Simulation summary

At the r2SCAN meta-GGA level, CaMgPd2Al2 (P-3m1, No. 164) shows a DOS at the Fermi level of 0.41 per eV per atom.